Simulation summary

- orthorhombic ScNiIn (1 0 2) surface [Pmma], ISPIN = 1: DFT (r2SCAN) surface energy σ 1.35 J m⁻²
- monoclinic CuScHf3Ge4Se12 [P2_1]: r²SCAN+D4 exfoliation energy per unit area 26.7 meV/Å^2, exfoliation energy without dispersion correction 11.9 meV/Å^2
- orthorhombic NaCaPO4 [Pnma]: hybrid DFT (HSE06) calculated lowest direct bandgap 6.58 eV
- hexagonal Os2B3 [P6_3/mmc]: DFT (r2SCAN) density ρ 14.26 g/cm3, ΔE vs. competing phases 118 meV per atom, energy of cohesion 7.12 eV/atom, N(E_F) 0.24 per eV per atom; vs experiment: density 14.48 g/cm³ (hexagonal, theoretical density)
- trigonal Nb4In2C3 (0001) surface [P-3m1]: r²SCAN+rVV10 surface energy σ 1.10 J m⁻²
- Cu2NiIn [Pmmn], (010) surface, slab: large: RPBE hydrogen adsorption energy calculated with the RPBE functional -0.33 eV, sulfur adsorption energy calculated with the RPBE functional -1.23 eV, RPBE adsorption energy difference E_ads(H) − E_ads(S) 0.90 eV
- tetragonal Ta3Ni7Sb2 (0 0 1) surface [P-4m2], ISPIN = 1: DFT (r2SCAN) electron work function 4.70 eV
- NaMgSbO4 [Pbcn]: DFT (r2SCAN) magnetic moment 0.00 μ_B/atom
- hexagonal ThAl3 (30-31) surface [P6_3/mmc]: DFT (r2SCAN) electron work function 3.68 eV
- orthorhombic Cs2Ta2Te3S3 [Amm2]: r²SCAN+rVV10 shear modulus 10 GPa, Young modulus 26 GPa
- triclinic Ru4Ir6Sb11Te9 (0 0 1) surface [P1]: RPBE E_ads of OH (RPBE) 1.03 eV, E_ads of OOH (RPBE) 4.09 eV, DFT-RPBE adsorption energy of OH relative to that of OOH -3.05 eV
- Y2ScNbO7 [Imma]: DFT (r2SCAN) formation energy per atom -3.60 eV/atom